(101) surface of α-cristobalite SiO2 with 4.9 Q³ silanols/nm², band of the Si-O stretch of O bonded to Si and Y (the lower in wavenumber of 2 such; one mode per cell) at the reacting site before the step Y-O-H* + HfCl4 → Y-O-HfCl3* + HCl (earlier: YCp3 binds at O-H and loses Cp as CpH, then H2O replaces the grafted group's Cp with OH, releasing CpH (twice)), supercell cross-section 1.6 nm² / rev-vdW-DF2 (remark: not checked against measurements; one OH had gained or lost an atom beforehand, which the equation doesn't show) / IIR per cell (E ⊥ surface) 22 km/mol